- MgIn [P4/mmm, no. 123]: PBEsol (remark: not checked against measurements) ballistic-limit conductance per cross-sectional area, current crossing the (001) plane 0.884 ×10¹⁵ S/m², ballistic-limit conductance per cross-sectional area, current crossing the (100) plane 0.951 ×10¹⁵ S/m², ballistic-limit conductance per cross-sectional area, current crossing the (110) plane 1.03 ×10¹⁵ S/m², ballistic-limit conductance per cross-sectional area, current crossing the (101) plane 0.937 ×10¹⁵ S/m², ballistic-limit conductance per cross-sectional area, current crossing the (111) plane 1.02 ×10¹⁵ S/m², average Sharvin conductance per unit area over all plane orientations 0.970 ×10¹⁵ S/m²
- a-InGaZnO4 (low density, 5.53 g/cc), In atom (with a share of the trapped electrons; neighbours O at 2.13, 2.17, 2.21 and 2.27 Å; nearest metal In at 2.76 Å; 2.05 Å from the defect) at an O vacancy (charge 0; the missing O was bonded to 4 In; nearest metals In at 2.0 Å, In at 2.1 Å, In at 2.5 Å, In at 2.5 Å and Ga at 3.5 Å): HSE06 ΔSCF on r²SCAN geometries (remark: not checked against measurements; a learned potential made the glass) core-electron binding energy shift ΔCEBE of In 3d from the In mean in the defect-free film -0.07 eV
- V_O defect in amorphous Ga-Zn oxide, Ga/Zn = 2/1, sample-averaged: HSE06 (relaxed in HSE06) (remark: a learned potential made the glass; not checked against measurements; the RPA puts such levels lower in energy) CTL (+2/0) depth from the CBM, most stable site at each charge 0.32 eV
- quartz (SiO2) [P3_221, no. 154], magnesium dopant on a silicon site paired with a sulfur dopant on an oxygen site, charge +2, atom: O with 1 S at 1.60 Å and 1 Si at 1.72 Å, 1.5 Å from the defect: HSE06 ΔSCF on r²SCAN geometries (remark: such values missed their lab check) binding-energy shift of the O 1s photoemission peak from its position in the defect-free material 2.80 eV
- NiAl [Pm-3m, no. 221], interstitial bromine diffusion: RPBE + harmonic transition-state theory on rescaled r²SCAN geometries and vibrations (remark: not checked against measurements; the small cell strains the interstitial, raising its energy; the small cell strains the saddle, raising its energy; most of the impurity would be trapped at vacancies, so a measured diffusivity would be lower) base-10 logarithm of the diffusivity D (m²/s) at 100 °C -11.7, base-10 logarithm of the diffusivity D (m²/s) at 400 °C -9.7, base-10 logarithm of the diffusivity D (m²/s) at 800 °C -8.8, diffusion E_a (local Arrhenius slope, 400 °C) 0.34 eV, log₁₀[D₀/(m² s⁻¹)] at 400 °C -7.2
- rutile TiO2 [P4_2/mnm, no. 136], manganese dopant on a titanium site: HSE06 (remark: this charge state isn't settled) nearest-neighbour Mn–O distance, charge state -1 1.94 Å, Mn displacement from the ideal lattice site, charge state -1 0.00 Å, nearest-neighbour Mn–O distance, charge state -2 2.08 Å, Mn displacement from the ideal lattice site, charge state -2 0.00 Å, nearest-neighbour Mn–O distance, charge state -3 2.08 Å, Mn displacement from the ideal lattice site, charge state -3 0.00 Å
- amorphous-phase HfF4, reaction Hf* + F* + Si(CH3)3(OCH3)(g) → Hf(OCH3)* + SiF(CH3)3(g) at a top Hf atom (originally bonded to 6 F), 1.39 nm^2 surface supercell: rev-vdW-DF2//r²SCAN+rVV10 (remark: not checked against measurements; one site of one small amorphous model) reaction energy of ligand uptake -0.50 eV
- an isolated pair of neutral He and Cu atoms, lowest electronic state found, relative to the separate atoms: scalar-relativistic CCSD(T) (remark: not checked against measurements) interaction energy at a separation of 1.2 Å 3.243 eV, interaction energy at a separation of 1.3 Å 2.089 eV, interaction energy at a separation of 1.4 Å 1.423 eV, interaction energy at a separation of 1.5 Å 1.029 eV, interaction energy at a separation of 1.6 Å 0.785 eV, interaction energy at a separation of 1.8 Å 0.503 eV
- K atom adsorbed on free-standing graphene containing a divacancy with 4 O-for-C substitutions around its edge, adatom at its adsorption site, supercell with 70 sheet atoms: r²SCAN+rVV10 adatom-side work function 2.75 eV
- CC(CF3)O adsorbed on Rh(211): RPBE//rev-vdW-DF2 (remark: the same calculation in rev-vdW-DF2 missed its lab check) energy of formation from CH4(g), H2O(g), HF(g) and H2(g) 6.41 eV
- the gas-phase reaction Bi(OEt)3 + NH3 → Bi(NH2)(OEt)2 + EtOH: r²SCAN-D4//PBE0-D3(BJ) (remark: not checked against measurements; the saddle lies below the separated products; the barrier from the reactants' complex may be much higher) single-step enthalpy barrier at 298 K from separated reactants 20.0 kJ mol⁻¹
- gas-phase ion-pair formation e⁻ + IrCp(CO)(CNMe) → IrCp(CO)⁺ + CNMe⁻ (as loosely held pieces) + e⁻, CNMe: methyl isocyanide: B2GP-PLYP-D3(BJ)//ωB97X-D3(BJ) (remark: not checked against measurements) thermochemical reaction threshold ΔE(0 K) 10.36 eV
- WCl6/W(110): detailed balance with unit sticking on rev-vdW-DF2 (remark: this method missed its lab check on binding energies; some starts fell apart, so it may be short-lived) lg(k_des/s⁻¹) at T = 200 °C -17.0, lg(k_des/s⁻¹) at T = 300 °C -11.4, lg(k_des/s⁻¹) at T = 400 °C -7.4
- H-passivated 4H-SiC(000-1) with single-bilayer steps, band of the umbrella of SiH3 bonded to Si (one mode per cell) at the reacting site after the step SiH2(g) + H* → SiH3* (at a surface Si atom at a step's edge; with very narrow terraces), supercell cross-section 2.6 nm²: r²SCAN+rVV10 (remark: not checked against measurements; the product may have lower forms) IR intensity per cell with the field normal to the surface 46 km/mol
- clean (10-10) surface of AlN, Hf atom (bonded to 4 Cl, and to 2 N of the surface) of intact adsorbed HfCl4, θ = 1.08 nm⁻²: r²SCAN on r²SCAN+rVV10 geometries (remark: less sure, as electrons probably drifted into a level that the hole pulls down) final-state Bader charge of Hf, including the core-hole charge 2.30 e, number of electrons gained by the adsorbate on core-hole formation from Bader analysis, which overestimates the charge transfer 0.63
- amorphous InZnO_x (In/Zn = 2/1), O atom (bonded to 2 In and 1 Zn; 2.04 Å from the defect) at an O vacancy holding two H (charge +2; as one H on metal and a hydroxyl; the missing O was bonded to 4 In; nearest metals In at 2.1 Å, In at 2.2 Å, In at 2.7 Å, In at 3.1 Å and In at 3.5 Å): LAK on r²SCAN geometries (remark: such values missed their lab check; a learned potential made the glass; the sign means little, as η is near 1) nuclear quadrupole coupling constant C_Q of ¹⁷O 3.90 MHz